## PdAu (space group R-3m, No. 166), platinum-for-gold substitution, biaxial ε<sub>∥</sub> = +0.8% in (0001) ({111} in cubic indices), 1/16 substitution
PET-MAD-S 1.6 (machine-learned potential) results
substitution energy: 0.23 eV